With PBEsol+D3(BJ), we obtain for a (111)-oriented surface of antifluorite magnesium germanide (7.4 Å thick film) a conduction band minimum below the vacuum level of 2.8 eV.
Calculations on a (11-20)-oriented surface of InSbSnS (R3m) (7.1 Å thick film) with r2SCAN yield a conduction band minimum below the vacuum level of 4.0 eV.
With HSE06, we obtain for a (010)-oriented surface of CdZn3S2Se2 (Cm) (4.0 Å thick film) a conduction band minimum below the vacuum level of 3.1 eV.
With PBEsol, we obtain for the (100) surface of CdSn4Se5 (I4/m) (18.6 Å film) a conduction band minimum below the vacuum level of 4.0 eV.
With HSE06, we obtain for a (110)-oriented surface of YScN2 (I41/amd) (16.6 Å thick film) a conduction band minimum below the vacuum level of 2.2 eV.
With r2SCAN+rVV10, we obtain for a two-dimensional crystal of SnGeIn4Te8 (C2/m) (N = 2 layers) a conduction band minimum below the vacuum level of 5.0 eV.
With HISS, we obtain for lead incorporated on the tin sublattice (PbSn) (next to 4 S and 2 Se) in a sheet of HfSn2S3Se3 (with 10% lead) a conduction band minimum below the vacuum level of 5.6 eV.
With AM05, we obtain for a (100)-oriented surface of Na2LiPSe4 (I-4) (7.1 Å thick film) a conduction band minimum below the vacuum level of 3.4 eV.
With HSE12, we obtain for a sheet of SnZnS2 (remark: doubtful) a conduction band minimum below the vacuum level of 3.7 eV.
With TM, we obtain for a (100)-oriented surface of ordered SrS0.8Se0.2 (C2/m) (6.1 Å thick film) a conduction band minimum below the vacuum level of 2.9 eV.
With PBEsol, we obtain for a (11-20)-oriented surface of CdHgZn3Te5 (R3m) (8.8 Å thick film) a conduction band minimum below the vacuum level of 3.8 eV.
With r2SCAN, we obtain for a (100)-oriented surface of La2NBi (P4/nmm) (4.8 Å thick film) a conduction band minimum below the vacuum level of 2.3 eV.
With PBEsol, we obtain for a (010)-oriented surface of ordered Ge0.5Si0.5O2 (Pc) (21.2 Å thick film) a conduction band minimum below the vacuum level of 5.2 eV.
With r2SCAN, we obtain for a (010)-oriented surface of tin monosulfide (SnS) (P212121) (8.9 Å thick film) a conduction band minimum below the vacuum level of 3.6 eV. Measurements on SnS (Pnma) find an electron affinity of 3.65 eV (single crystal, 300 K, XPS and IPES).
Calculations on a (10-10)-oriented surface of Zn3Se2Te (P63mc) (3.5 Å thick film) with PBEsol yield a conduction band minimum below the vacuum level of 3.4 eV.
With HSE06, we obtain for a (100)-oriented surface of ordered Hg0.4Zn0.6S (Imm2) (5.9 Å thick film) a conduction band minimum below the vacuum level of 3.8 eV.
Calculations on a (110)-oriented surface of Cu2HgSiSe2Te2 (Fmm2) (5.9 Å thick film) with HISS (remark: doubtful: this k-mesh is coarse for a metal) yield a conduction band minimum below the vacuum level of 5.1 eV.
With r2SCAN, we obtain for a (100)-oriented surface of Eu2CN2Cl2 (C2/m) (14.2 Å thick film) a conduction band minimum below the vacuum level of 1.3 eV.
Calculations on a (001)-oriented surface of PdBiTe (P213) (6.6 Å thick film) with r2SCAN yield a conduction band minimum below the vacuum level of 4.3 eV.
With PBEsol, we obtain for S substituting for Cl in a sheet of TlOCl (1 in 8) (remark: doubtful) a conduction band minimum below the vacuum level of 7.1 eV.
Calculations on a (001)-oriented surface of inverse perovskite Ba3GeO (Pnma) (11.2 Å thick film) with HSE06 yield a conduction band minimum below the vacuum level of 1.5 eV.
Calculations on a two-dimensional crystal of Cu2CrS4 with r2SCAN-L yield a conduction band minimum below the vacuum level of 5.1 eV.
Calculations on a (010)-oriented surface of Sn2Si5C (Cm) (7.7 Å thick film) with HSE06 (remark: doubtful) yield a conduction band minimum below the vacuum level of 4.7 eV.
Calculations on the (11-20) surface of GaAl2N2P (P3m1) (6.7 Å film) with r2SCAN+D3(BJ) yield a conduction band minimum below the vacuum level of 3.8 eV.
With HSE12, we obtain for a (010) film of BeHg4Te5 (about 9 Å thick (on the ordered crystal's own axes), with Se for the outermost Te) a conduction band minimum below the vacuum level of 4.2 eV.
Calculations on a (11-20)-oriented surface of SrIrGaO6 (P312) (5.1 Å thick film) with HSE06 (remark: doubtful: this k-mesh is coarse for a metal) yield a conduction band minimum below the vacuum level of 5.0 eV.
With r2SCAN+D4, we obtain for a (110)-oriented surface of ordered InSe0.5S0.5 (Pmn21) (11.4 Å thick film) a conduction band minimum below the vacuum level of 4.7 eV.
With HISS, we obtain for a neutral bismuth-on-sulfur antisite defect (BiS) in a sheet of Bi2S2Se (35-atom simulation cell) (remark: doubtful) a conduction band minimum below the vacuum level of 6.4 eV.
Calculations on a (11-20)-oriented film of V3PO7 (roughly 8 angstroms thick, using the ordered phase's crystallographic axes, outermost vanadium atoms replaced by titanium) with HISS yield a conduction band minimum below the vacuum level of 4.7 eV.
With HSE06, we obtain for the (11-20) surface of CuBiS2 (R-3m) (8.3 Å film) a conduction band minimum below the vacuum level of 3.2 eV.
Calculations on Cl substituting for O in a sheet of NiO2 (1 in 24) with HSEsol (remark: doubtful) yield a conduction band minimum below the vacuum level of 6.8 eV.
With PBEsol, we obtain for a sheet of Zr4SnSe10 a conduction band minimum below the vacuum level of 5.4 eV.